Computed values

crystal	method	N-H distance (broken bond, in the product) [Å]	N-H Mayer bond order (broken bond, in the product)	Ta-N distance (new bond in the product) [Å]	Ta-N Mayer bond order (new bond in the product)	Ta-H distance (new bond in the product) [Å]	Ta-H Mayer bond order (new bond in the product)
the gas-phase oxidative addition TaHCp2 + NH3 → TaH2(NH2)Cp2	ωB97X-D3(BJ)	2.19	0.00	2.07	1.16	1.76	0.89